{"compound": "AlGa4LuP6", "space_group": "P3m1", "method": "r2SCAN+SOC", "volume [Å³/atom]": 21.6}
{"compound": "ZnBaOSe", "space_group": "Cmcm", "method": "LDA", "remark": "doubtful: it includes the strain energy of another functional's geometry", "formation energy [eV/atom]": -1.89}
{"compound": "Rb2H2Te", "space_group": "C2/c", "system": "+0.8% isotropic strain within the (100) plane", "method": "r2SCAN+D3(BJ)-ATM", "volume [Å³/atom]": 30.6}
{"compound": "TaLi7O6", "space_group": "R3", "system": "+1.2% isotropic strain within the (0001) plane", "method": "PBEsol", "volume [Å³/atom]": 9.3}
{"compound": "TlInSeCl6", "space_group": "I-4", "method": "PET-MAD-S 1.6 (machine-learned potential)", "volume [Å³/atom]": 27.0}
{"compound": "Sc2MnNbO7", "space_group": "Cm", "method": "TPSS", "calculated band gap [eV]": 1.52}
{"compound": "Ti2CB", "space_group": "P-3m1", "method": "SevenNet-0 (machine-learned potential)", "remark": "without LO-TO splitting", "highest zone-center phonon [cm-1]": 696}
{"compound": "Be2Zn2Te3Se", "space_group": "C2", "method": "r2SCAN", "hole mass (harmonic mean over directions) [m_e]": 0.299, "highest zone-centre vibration of the computed cell [cm⁻¹]": 476.0, "energy of mixing from BeZnTe2 and BeZnSe2 in the I-42d structure [meV/atom]": 16.64}
{"compound": "Zn2Co3Hf", "space_group": "P4/mmm", "method": "optB88-vdW", "density of states within about 0.2 eV of the Fermi level [states/eV per atom]": 0.590, "largest spin moment on one atom [μB]": 0.022}
{"compound": "ordered Mg0.75Hg0.25Se", "space_group": "P-43m", "system": "+2.4% isotropic strain within the (111) plane", "method": "r2SCAN0", "calculated smallest direct gap [eV]": 2.916}
{"compound": "wolframite-type gallium tantalate", "system": "uniaxial [100] strain of +0.5%", "method": "PBEsol", "static dielectric constant": 22.6}
{"compound": "BeHg2ZnTe4", "space_group": "R3m", "system": "+2.4% biaxial strain in the (10-10) plane", "method": "MACE-MPA-0 (machine-learned potential)", "remark": "without LO-TO splitting", "highest zone-center phonon [cm-1]": 443}
{"compound": "Mn8CN", "space_group": "Fm-3m", "method": "OFR2", "magnetic moment [μB/atom]": 2.13}
{"compound": "NiFePt2Ca4N2", "space_group": "I4/mmm", "method": "r2SCAN", "remark": "without LO-TO splitting", "highest zone-center phonon [cm-1]": 829}
{"compound": "Si3C", "space_group": "Imm2", "system": "under biaxial strain of -4.5% in the (001) plane, other dimensions fixed", "method": "Tersoff (force field)", "energy relative to the unstrained cell [meV/atom]": 70.39, "mean in-plane stress, positive in tension [GPa]": -18.77}
{"compound": "CoTa2", "space_group": "I4/mcm", "system": "+1% isotropic strain within the (110) plane", "experiment": "unstrained CoTa2 (C16, I4/mcm): band gap = 0 eV (a metal, no gap)", "method": "r2SCAN+SOC", "calculated band gap [eV]": 0.00}
{"compound": "NbMoV4", "space_group": "I-4m2", "method": "PBEsol", "density of states within about 0.4 eV of the Fermi level [states/eV per atom]": 0.864, "highest zone-centre vibration of the computed cell [cm⁻¹]": 411.9, "energy of mixing from NbV2 and MoV2 in the Fd-3m structure [meV/atom]": -26.62}
{"compound": "NbRu2Al", "space_group": "Fm-3m", "method": "LDA", "density of states within about 0.2 eV of the Fermi level [states/eV per atom]": 0.091}
{"compound": "Ta2HfN", "space_group": "P4/nmm", "system": "pressurized to 2 GPa", "method": "r2SCAN", "lattice constant a [Å]": 3.280, "lattice constant c [Å]": 11.13, "density [g/cm³]": 15.37, "mean distance to the nearest neighbour [Å]": 2.305, "shortest distance from N to its first shell of neighbours [Å]": 2.127, "longest distance from N to its first shell of neighbours [Å]": 2.320}
{"compound": "Sn2InZr", "space_group": "P4/mmm", "method": "PBEsol", "formation energy [eV/atom]": -0.21}
{"compound": "ZrV4W", "space_group": "F-43m", "system": "at 9 GPa", "method": "HSE06", "calculated band gap [eV]": 0.00}
{"compound": "CoZn2MnSe4", "space_group": "P-42m", "system": "uniaxial [001] strain of -0.75%", "method": "HSE06", "magnetic moment [μB/atom]": 1.00}
{"compound": "Fe3LaSr2O9", "space_group": "P-3m1", "method": "vdW-DF-C09", "magnetic moment [μB/atom]": 0.66}
{"compound": "C2H3AuClN", "space_group": "P2_1/m", "method": "BEEF-vdW", "remark": "doubtful: it relaxed to a cell whose proportions differ from the given one's by over 8%; without LO-TO splitting", "highest zone-center phonon [cm-1]": 3087}
{"compound": "barium metasilicate", "space_group": "R-3m", "system": "+2.4% isotropic strain within the (11-20) plane", "method": "PBEsol", "remark": "without LO-TO splitting", "highest zone-center phonon [cm-1]": 757}
{"compound": "K4SeSO6", "space_group": "P3m1", "method": "PBEsol", "lowest optical phonon at the zone centre (negative if imaginary) [cm⁻¹]": -72.38, "mean electronic relative permittivity": 2.594, "long-wavelength refractive index (mean over directions)": 1.611, "birefringence (extraordinary less ordinary index)": -0.046}
{"compound": "LuCo2Ge2", "space_group": "I4/mmm", "system": "+1.5% uniaxial strain along [001]", "method": "LDA", "calculated band gap [eV]": 0.00}
{"compound": "Pb4CGe3", "space_group": "P-4m2", "system": "+1.5% biaxial strain in the (001) plane", "method": "HSEsol", "calculated band gap [eV]": 0.00}
{"compound": "ZnV2N", "space_group": "R-3m", "method": "PBEsol", "lowest optical phonon at the zone centre (negative if imaginary) [cm⁻¹]": 128.8, "resistivity from phonons at 300 K (in the basal plane) [μΩ cm]": 18.49, "resistivity from phonons at 300 K (along c) [μΩ cm]": 13.86, "electron-phonon coupling constant λ": 0.265, "electrons' mean free path at 300 K [nm]": 7.372}
{"compound": "BaSeBr", "space_group": "Immm", "method": "MS2", "calculated smallest direct gap [eV]": 2.293}
{"compound": "4H-tin diselenide", "experiment": "SnSe2 (phase not stated): band gap = 1.0 eV (single crystal, indirect)", "method": "HSE06", "calculated band gap [eV]": 1.12}
{"compound": "LuScIn2", "space_group": "P4/mmm", "method": "PBEsol", "volume [Å³/atom]": 22.7}